Calculated properties

Q: What does HSE06 on r2SCAN geometries give for an O atom (bonded to 2 Ga and 1 Zn; to 1 Ga and 3 Zn without the defect; 2.66 Å from the defect) at interstitial H (charge -1; as H on metal; nearest metals Ga at 1.6 Å, Zn at 1.7 Å, In at 2.9 Å, Zn at 3.0 Å and Zn at 3.5 Å) in InGaZnO4 in the amorphous state (remark: such values missed their lab check; a learned potential made the glass; usually not the lowest form at this charge; includes a lasting rearrangement of the glass)?
A: The C_Q(¹⁷O) is 5.73 MHz.